Simulation summary

Calculations on the Rh(hfac)(CO)2* → Rh(CF3C(O)CC(CF3)O)(CO)2* + H* step on a rhodium(211) surface precovered with 5.6 aluminum atoms per nm² (1.78 nm² cell, hfac: hexafluoroacetylacetonate) with RPBE//rev-vdW-DF2 (remark: the barrier may be too low, as DFT didn't follow the whole path; it binds differently on the clean surface) yield a difference in gas-referenced transition-state energy between the covered and clean surfaces (covered − clean) of -0.47 eV. With rev-vdW-DF2, we obtain for the reaction HCOOH* → HCO* + OH* on Ru(10-15) precovered with 1.8 PhEt per nm² (1.69 nm² cell, PhEt: ethylbenzene) (remark: this method missed its lab check on clean surfaces' barriers; the clean surface's cell may differ in width) a difference in gas-referenced transition-state energy between the covered and clean surfaces (covered − clean) of -0.08 eV. With optB88-vdW//rev-vdW-DF2, we obtain for HCOOH* → HCO* + OH* on the Ir(111) surface with 1.2 (EtCp) nm⁻² preadsorbed (1.61 nm² cell) (remark: the same calculation in rev-vdW-DF2 missed its lab check on clean surfaces' barriers; the clean surface's cell may differ in width) a difference in gas-referenced transition-state energy between the covered and clean surfaces (covered − clean) of -0.04 eV. Calculations on the dissociation of adsorbed Mo(CH2CHCHCH2)3 into adsorbed Mo(CH2CHCHCH2)2(CH2CHCCH2) and H on O-precovered Mo(110) (11.4 O atoms per nm²) (1.75 nm² cell) with rev-vdW-DF2 (remark: this method missed its lab check on clean surfaces' barriers; the layer has a lower arrangement that the search missed; the barrier may be far too high, as the path may not begin at the reactant's lowest pose; the layer rearranges into a higher form than its reference, and a lower one may exist; the clean surface was searched harder than the layer; it binds differently on the clean surface) yield a difference in gas-referenced transition-state energy between the covered and clean surfaces (covered − clean) of 5.08 eV.